Calculated properties

When Ga2Se3 (phase not stated) is measured, the band gap is 1.9 eV. Within DFT-r2SCAN, Ga2Se3 (#169) is found to have a calculated band-gap energy of 1.42 eV.
Within DFT-HSE06, TiZr2Cu (P4mm) (on the lattice of TiMo2Cu) is found to have a calculated band-gap energy of 0.00 eV.
Within DFT (LDA), IrNiSr (#74) (+1.6% uniaxial strain along [100], other dimensions held) is found to have a calculated band-gap energy of 0.00 eV.
CoFe5MnPt (#38) was studied in DFT-PBEsol, where its calculated band-gap energy equals 0.00 eV.
Within LMBJ, ordered LaTa0.5Nb0.5O4 (#5) is found to have a calculated band-gap energy of 4.48 eV.
C28H24N2O4S4 (#2) was studied in rVV10, where its calculated band-gap energy equals 1.03 eV.
Within DFT (LDA), Bi2IInS4 (#12) is found to have a calculated band-gap energy of 1.17 eV.
Within DFT-HSE06, Ir3Sc4 (#166) (+1% uniaxial strain along [11-20]) is found to have a calculated band-gap energy of 0.00 eV.
ordered Si0.5Ge0.3Sn0.2 (#8) (-0.75% uniaxial strain along [001]) was studied in DFT-PBEsol (remark: doubtful: the gap is so narrow that the bands may be crossed or inverted), where its calculated band-gap energy equals 0.04 eV.
Within TASK, BiSbTe3 (#160) is found to have a calculated band-gap energy of 0.79 eV.
Within DFT-r2SCAN, HfNO2Sc (#74) (at 2.5 GPa) is found to have a calculated band-gap energy of 0.95 eV.
Within DFT-PBEsol, TaTiCo4Al2 (P4/mmm) is found to have a calculated band-gap energy of 0.00 eV.